Task: estimate the r2SCAN+rVV10 result for the TaC(100)/ML SnSe junction (remark: the sheet didn't stay whole).
Answer: unrelaxed separation energy per unit area 0.811 J/m², interface distance d 2.93 Å, contact work function 3.63 eV and ΔE_vac on adding the sheet 0.0862 eV

Task: estimate the r2SCAN+rVV10 result for monolayer MoS2 on Ti(0001) (remark: the sheet didn't stay whole).
Answer: unrelaxed separation energy per unit area 2.45 J/m², interface distance d 2.09 Å, contact work function 4.66 eV and ΔE_vac on adding the sheet 0.290 eV

Task: estimate the r2SCAN+rVV10 result for monolayer WS2 on Sn(100).
Answer: unrelaxed separation energy per unit area 0.374 J/m², interface distance d 3.39 Å, contact work function 4.24 eV and ΔE_vac on adding the sheet 0.225 eV

Q: What does r2SCAN+rVV10 give for the Rh(111)/ML GeSe junction (remark: the sheet didn't stay whole)?
A: The unrelaxed separation energy per unit area is 2.67 J/m², the interface distance d is 2.08 Å, the contact work function is 5.20 eV and the ΔE_vac on adding the sheet is -0.903 eV.